DFT results

* amorphous In-Ga-Zn oxide (In:Ga:Zn = 2:2:1), O atom (bonded to 3 In and 1 Ga at 1.97 to 2.37 Å), defect-free, quenched sample 8: DFT (r2SCAN) (remark: such values missed their lab check; a learned potential made the glass) ¹⁷O quadrupolar coupling constant C_Q -1.19 MHz, η (EFG) 0.75
* amorphous In-Ga-Zn oxide (In:Ga:Zn = 5:1:6), O atom (bonded to 3 In and 1 Zn; 3.74 Å from the defect) at an O vacancy holding one H (charge +1; as H on metal; the missing O was bonded to 3 In; nearest metals In at 2.1 Å, In at 2.3 Å, In at 2.6 Å, In at 2.9 Å and In at 3.3 Å): LAK on r2SCAN geometries (remark: such values missed their lab check; a learned potential made the glass; the sign means little, as η is near 1) ¹⁷O quadrupolar coupling constant C_Q 1.85 MHz
* amorphous InGaZnO_x (In/Ga/Zn molar ratio 1/3/2), O atom (bonded to 2 Ga and 1 Zn at 1.85 to 2.01 Å), defect-free quenched configuration #5: HSE06 on r2SCAN geometries (remark: such values missed their lab check; a learned potential made the glass) ¹⁷O quadrupolar coupling constant C_Q 4.12 MHz
* amorphous InGaZnO4 (cooled at 270 K/ps), O atom (bonded to 2 In and 1 Ga; 3.28 Å from the defect) at an O vacancy holding one H (charge -1; as H on metal; the missing O was bonded to 2 In and 1 Ga; nearest metals Zn at 1.7 Å, In at 2.0 Å, In at 2.5 Å, Zn at 3.0 Å and Ga at 3.5 Å): DFT (r2SCAN) (remark: such values missed their lab check; a learned potential made the glass; it may ionize in a larger cell; metals trap two of the electrons, and in HSE06 such forms are almost never as stable as charge +1) ¹⁷O quadrupolar coupling constant C_Q 5.67 MHz, η (EFG) 0.34
* amorphous gallium zinc oxide with an atomic Ga:Zn ratio of 1:1, O atom (bonded to 2 Ga and 1 Zn; 3.30 Å from the defect) at an O vacancy (charge +2; the missing O was bonded to 1 Ga and 3 Zn; nearest metals Ga at 2.5 Å, Zn at 2.6 Å, Zn at 2.7 Å, Zn at 2.8 Å and Ga at 3.6 Å): DFT (r2SCAN) (remark: such values missed their lab check; a learned potential made the glass; includes a lasting rearrangement of the glass; the sign means little, as η is near 1) ¹⁷O quadrupolar coupling constant C_Q -4.57 MHz, η (EFG) 0.98
* amorphous InGaZnO_x (In/Ga/Zn molar ratio 5/1/3), O atom (bonded to 3 In at 2.06 to 2.13 Å), defect-free quenched configuration #3: r2SCAN with semicore states (remark: such values missed their lab check; a learned potential made the glass) ¹⁷O quadrupolar coupling constant C_Q 4.91 MHz
* amorphous indium gallium oxide with an atomic In:Ga ratio of 3:1, O atom (bonded to 4 In; 2.38 Å from the defect) at an O vacancy (charge +2; the missing O was bonded to 4 In; nearest metals In at 2.3 Å, In at 2.3 Å, In at 2.5 Å, In at 3.0 Å and In at 3.2 Å): LAK on r2SCAN geometries (remark: such values missed their lab check; a learned potential made the glass; includes a lasting rearrangement of the glass) ¹⁷O quadrupolar coupling constant C_Q 2.78 MHz
* amorphous indium zinc oxide with an atomic In:Zn ratio of 1:3, O atom (bonded to 2 In and 2 Zn at 2.01 to 2.13 Å), defect-free quenched configuration #3: r2SCAN with semicore states (remark: such values missed their lab check; a learned potential made the glass) ¹⁷O quadrupolar coupling constant C_Q 2.94 MHz